First-principles data

According to DFT-LDA, Mo7Hf [P4/mmm, tetragonal] has an electronic density of states near the Fermi level (within about 0.2 eV) of 0.521 states/eV per atom.

At the DFT-LDA level, In3GaP2Bi2 [Amm2, orthorhombic] (on the lattice of In3GaP2Sb2) shows an electronic density of states near the Fermi level (within about 0.2 eV) of 0.070 states/eV per atom.

At the hybrid DFT (HSE06) level, Pd6InTe [P4/mmm, tetragonal] (+2% uniaxial strain along [110]) shows an electronic density of states near the Fermi level (within about 0.2 eV) of 0.306 states/eV per atom, a strain-induced change in total energy of 2.434 meV per atom and an axial stress under uniaxial loading (tensile positive) of 2.360 GPa.

At the optB88-vdW level, Pd2Co3Ge3 [P3m1, trigonal] shows an electronic density of states near the Fermi level (within about 0.2 eV) of 0.813 states/eV per atom, a spin polarization near the Fermi level of -13.63 % and a largest atomic spin magnetic moment of 1.075 μ_B.

At the DFT (r2SCAN) level, Ag4InSn2Sb [I4/mmm] shows an electronic density of states near the Fermi level (within about 0.2 eV) of 0.459 states/eV per atom.

According to DFT (r2SCAN), Fe2S3 (diiron trisulfide) [C2/m, monoclinic] has an electronic density of states near the Fermi level (within about 0.2 eV) of 0.597 states/eV per atom, a spin polarization near the Fermi level of -66.28 % and a largest atomic spin magnetic moment of 3.290 μ_B.

At the MVS level, Sc3As2Se [P-3m1, trigonal] shows an electronic density of states near the Fermi level (within about 0.2 eV) of 0.277 states/eV per atom.

According to DFT (r2SCAN), Ga2Sr3As4 [C2/m, monoclinic] (+1% uniaxial strain along [010], other dimensions held) has an electronic density of states near the Fermi level (within about 0.2 eV) of 0.054 states/eV per atom, a strain-induced change in total energy of 0.664 meV per atom and an axial stress under uniaxial loading (tensile positive) of 0.894 GPa.

At the DFT (PBEsol) level, Pt5Ta [P4/mmm, tetragonal] shows an electronic density of states near the Fermi level (within about 0.2 eV) of 1.213 states/eV per atom.

At the DFT (r2SCAN) level, Au3Cu3Pt2 [Pm, monoclinic] (Pm order with 43% unlike pairs) shows an electronic density of states near the Fermi level (within about 0.2 eV) of 0.383 states/eV per atom and an E − E(P2/m order, 67% unlike pairs) of 64.45 meV per atom.

According to DFT (PBEsol), Ru4AgIr2 [Imm2, orthorhombic] (at 4 GPa) has an electronic density of states near the Fermi level (within about 0.2 eV) of 0.945 states/eV per atom.

At the rev-vdW-DF2 level, Sn2NbS4Se2 [P3m1, trigonal] (on the lattice of NbMo2S4Se2) shows an electronic density of states near the Fermi level (within about 0.2 eV) of 0.589 states/eV per atom.

According to WC, PtMoTi2 [P4/mmm, tetragonal] has an electronic density of states near the Fermi level (within about 0.2 eV) of 0.713 states/eV per atom.

At the TASK level, Au5HfY4 [P4/mmm, tetragonal] (on the lattice of Y4HfRh5) shows an electronic density of states near the Fermi level (within about 0.2 eV) of 0.612 states/eV per atom.

At the hybrid DFT (HSE06) level, La2Ni4Sb2CN [C2/m] (+0.75% uniaxial strain along [010]) shows an electronic density of states near the Fermi level (within about 0.2 eV) of 0.388 states/eV per atom, a strain-induced change in total energy of 0.345 meV per atom and an axial stress under uniaxial loading (tensile positive) of 0.926 GPa.

At the M11-L level, Cu2Pd3Sr [P6/mmm, hexagonal] shows an electronic density of states near the Fermi level (within about 0.2 eV) of 0.233 states/eV per atom.

According to v2-sregTM, NiMoV2 [P4/mmm, tetragonal] (at 6 GPa) has an electronic density of states near the Fermi level (within about 0.2 eV) of 1.243 states/eV per atom and an average vF of 2.433 10⁵ m/s.

At the r²SCAN+rVV10 level, Ga3PBi2 [P4/mmm] (on the lattice of In3PBi2) shows an electronic density of states near the Fermi level (within about 0.2 eV) of 0.479 states/eV per atom.

According to hybrid DFT (HSE06), NiCrHf2 [P4/mmm, tetragonal] (on the lattice of Hf2CrPt) has an electronic density of states near the Fermi level (within about 0.2 eV) of 0.700 states/eV per atom, a spin polarization near the Fermi level of -6.22 % and a largest atomic spin magnetic moment of 3.494 μ_B.

According to hybrid DFT (HSE06), Nb2PdTe6 [C2/m, monoclinic] has an electronic density of states near the Fermi level (within about 0.2 eV) of 0.215 states/eV per atom.

At the mBEEF level, TaZr5Si4 [P4/m, tetragonal] shows an electronic density of states near the Fermi level (within about 0.2 eV) of 0.607 states/eV per atom.

According to DFT (PBEsol), In3Al2P5 [C2/m] (+2.4% biaxial strain in the (001) plane, other dimensions held) has an electronic density of states near the Fermi level (within about 0.2 eV) of 0.471 states/eV per atom, a strain-induced change in total energy of 13.02 meV per atom and a ⟨σ∥⟩ (tension positive) of 4.402 GPa.

According to DFT (PBEsol), AgNb5 [Cmmm, orthorhombic] (+1.6% uniaxial strain along [001], other dimensions held) has an electronic density of states near the Fermi level (within about 0.2 eV) of 0.948 states/eV per atom, a strain-induced change in total energy of 3.346 meV per atom and an axial stress under uniaxial loading (tensile positive) of 3.936 GPa.

At the DFT (PBEsol) level, MnFe2Pt2Pd5 [P4/mmm] (on the lattice of MnFe2Pt2Ni5) shows an electronic density of states near the Fermi level (within about 0.2 eV) of 0.920 states/eV per atom, a spin polarization near the Fermi level of 0.26 % and a largest atomic spin magnetic moment of 2.639 μ_B.

At the OFR2 level, Ga3ZnTi2 [Cmmm, orthorhombic] shows an electronic density of states near the Fermi level (within about 0.2 eV) of 0.427 states/eV per atom.

At the DFT-LDA level, W3B4 [Immm] shows an electronic density of states near the Fermi level (within about 0.2 eV) of 0.380 states/eV per atom.

According to hybrid DFT (HSE06), ZnCu6Ni [P4/mmm, tetragonal] (+1.5% biaxial strain in the (001) plane) has an electronic density of states near the Fermi level (within about 0.2 eV) of 0.224 states/eV per atom.

At the hybrid DFT (HSE06) level, Ni3CoSi4 [R3, rhombohedral] shows an electronic density of states near the Fermi level (within about 0.2 eV) of 0.153 states/eV per atom.

At the DFT (r2SCAN) level, NiFe2B3 [R32, rhombohedral] (on the lattice of Fe2RuB3) shows an electronic density of states near the Fermi level (within about 0.2 eV) of 0.409 states/eV per atom, a spin polarization near the Fermi level of 15.45 %, an isotropic shear modulus μ (Hill approximation) of 74.48 GPa, a Young's modulus (Voigt–Reuss–Hill average) of 195.7 GPa, a C11 of 214.4 GPa and a C12 of 129.1 GPa.

According to DFT-LDA, Cu5Mo [Cmmm, orthorhombic] (on the lattice of MoIr5) has an electronic density of states near the Fermi level (within about 0.2 eV) of 1.140 states/eV per atom.

According to SOGGA, PbTi8 [I4/mmm, tetragonal] (remark: doubtful: the average over energy may be far from the value at the Fermi level itself, and can even change the other way) has an electronic density of states near the Fermi level (within about 0.2 eV) of 1.296 states/eV per atom.

At the hybrid DFT (HSE06) level, CuPdCo4 [Cm, monoclinic] shows an electronic density of states near the Fermi level (within about 0.2 eV) of 0.276 states/eV per atom, a spin polarization near the Fermi level of -26.21 % and a largest atomic spin magnetic moment of 2.248 μ_B.